First-principles data

DFT (r2SCAN) predicts that a cubic Rh$_2$FeMn(3 3 1) slab (Fm$\bar{3}$m) has a work function of 4.2 eV.

DFT (r2SCAN) predicts that a tetragonal Zr$_2$Ge(1 0 3) slab (I4/mcm) has a work function of 3.6 eV.

DFT (r2SCAN) gives a tetragonal Hg$_2$Pd$_9$Ca(1 1 4) slab (I4/mmm) a work function of 4.4 eV.

DFT (r2SCAN) predicts that a hexagonal Ir$_3$Ni$_2$Th(21$\bar{3}$2) slab (P6/mmm) (non-spin-polarized) has a work function of 4.3 eV.

DFT (r2SCAN) gives a cubic Co$_4$Fe$_3$Si(2 1 1) slab (Im$\bar{3}$m) a work function of 4.3 eV.

r²SCAN+rVV10 predicts that a trigonal Ti$_{12}$N$_{13}$(0001) slab (P$\bar{3}$m1) has a work function of 6.9 eV.

DFT (r2SCAN) predicts that a rhombohedral Hf$_3$N(10$\bar{1}$1) slab (R$\bar{3}$m) has a work function of 3.6 eV.

DFT (r2SCAN) predicts that a tetragonal CoN(3 0 1) slab (P4$_2$/mnm) has a work function of 5.3 eV.

DFT (r2SCAN) gives a tetragonal Zr$_2$O$_3$(0 0 1) slab (P4$_2$/nmc) a work function of 3.3 eV.

DFT (r2SCAN) predicts that an orthorhombic W$_2$ScB$_3$(1 1 3) slab (Cmcm) has a work function of 4.2 eV.

DFT-PBEsol gives a hexagonal SnHf$_3$(20$\bar{2}$1) slab (P6$_3$/mmc) a work function of 4.1 eV.

DFT (r2SCAN) gives an orthorhombic NiScSi(2 0 1) slab (Pnma) (non-spin-polarized) a work function of 3.8 eV.

DFT (r2SCAN) gives the (310) surface of TiTa2 (P42/mnm) a work function of 3.9 eV.

DFT (r2SCAN) gives the (20-25) surface of Hf2W3Al (R-3m) a work function of 3.9 eV.

r²SCAN+rVV10 gives the (210) surface of BaSn2Bi (P4/mmm) a work function of 3.3 eV.

DFT (r2SCAN) gives the (10-12) surface of MnIrGa (P63/mmc) a work function of 4.6 eV.

DFT (r2SCAN) predicts that a trigonal Fe$_2$Cr(10$\bar{1}$0) slab (P$\bar{3}$m1) has a work function of 4.3 eV.

DFT (r2SCAN) gives a cubic AlNi$_2$Si$_3$(1 0 0) slab (Pn$\bar{3}$m) (non-spin-polarized) a work function of 4.4 eV.

r²SCAN+rVV10 predicts that a monoclinic AlCu$_4$MnBa$_4$(0 0 1) slab (P2$_1$/m) has a work function of 2.7 eV.

DFT (r2SCAN) gives an orthorhombic Sn$_2$Zr(1 3 1) slab (Cmcm) a work function of 4.2 eV.

r²SCAN+rVV10 gives a cubic AlTaOs$_2$(2 1 1) slab (Fm$\bar{3}$m) a work function of 4.4 eV.

DFT (r2SCAN) predicts that the (211) surface of YPd2Si (Pnma) has a work function of 4.0 eV.

DFT (r2SCAN) predicts that a rhombohedral ThAcB$_4$C$_2$(11$\bar{2}$6) slab (R$\bar{3}$m) has a work function of 2.8 eV.

DFT (r2SCAN) gives a rhombohedral Pd$_4$Sb(0001) slab (R$\bar{3}$m) a work function of 4.8 eV.

DFT-PBEsol predicts that the (10-12) surface of Th2O2S (P-3m1) has a work function of 2.7 eV.

DFT (r2SCAN) predicts that a cubic AgPd$_3$(1 1 1) slab (Pm$\bar{3}$m) has a work function of 5.0 eV.

DFT (r2SCAN) predicts that a monoclinic Nb$_7$C$_6$(1 0 2) slab (C2/m) has a work function of 3.6 eV.

DFT (r2SCAN) gives the (103) surface of ZrWMn (Imma) a work function of 3.7 eV.

DFT (r2SCAN) gives the (110) surface of FeRh2Cu (Fm-3m) a work function of 4.8 eV.

DFT (r2SCAN) gives a monoclinic Au$_5$AgCu$_6$(2 2 1) slab (C2/m) a work function of 4.9 eV.

DFT (r2SCAN) gives a cubic NiMg$_2$Li(2 1 0) slab (Fm$\bar{3}$m) (non-spin-polarized) a work function of 3.2 eV.

r²SCAN+rVV10 predicts that a trigonal Zr$_3$Na$_2$O$_2$N$_2$(0001) slab (P$\bar{3}$m1) has a work function of 3.8 eV.